ωB97X-D3(BJ) predicts that the protonolysis reaction InF3 + HN(CH3)2 → In(N(CH3)2)F2 + HF in the gas phase has a In-N distance (new bond in the first product) of 1.97 Å, a In-N Mayer bond order (new bond in the first product) of 1.12, a Hirshfeld charge on the In in the first product of 0.83 e, a H-F distance (new bond in the second product) of 0.93 Å and a H-F Mayer bond order (new bond in the second product) of 0.97.